amorphous InGaZnO4 with 6.9 OH per nm², O atom (bonded to Mo; accepting an H bond from O) of intact adsorbed MoO2Cl2, coverage 0.86 per nm²; PBEsol ΔSCF on r²SCAN+rVV10 geometries (remark: not checked against measurements; one small patch, and a learned potential made the glass; the surface is metastable, as it has a lower form; partly dissociated, with a bond stretched by over 18%; at best metastable, as a reacted form is lower; a bond of the surface opens); O 1s XPS chemical shift referenced to the O atom bonded to Mo in the free MoO$_{2}$Cl$_{2}$ molecule -2.82 eV